Calculated properties

| crystal | symmetry | method | formation energy [eV/atom] |
|---|---|---|---|
| In3GaP4 | Pmm2 | WC | -0.23 |